According to r²SCAN on HSE06 geometries, the Si–Mg complex (Si_C–Mg_C) in cubic diamond (carbon) (charge -1, spin 1/2, about Cs symmetry, nucleus: C with 4 C at 1.52 to 1.55 Å, 4.33 Å from the atom with the most spin) (remark: in a test radical the isotropic part was over 25% off the all-electron value) has a ¹³C Fermi contact term a of 19.7 MHz and a dipolar part of the ¹³C hyperfine interaction, (A∥ − A_iso)/2 of 1.10 MHz.
At the DD-PBE0 on HSE06 geometries level, the C–C complex (C_i–C_Si) in 4H-carborundum (4H polytype, charge -1, spin 1/2, on the quasi-cubic site of Si, about Cs symmetry, nucleus: C with 1 C at 1.51 Å and 3 Si at 1.83 to 1.94 Å, 1.51 Å from the atom with the most spin) shows a ¹³C Fermi contact term a of -20.7 MHz, a dipolar part of the ¹³C hyperfine interaction, (A∥ − A_iso)/2 of 2.73 MHz and a spin-up minus spin-down electron count in the atom's Voronoi cell of 0.028 electrons.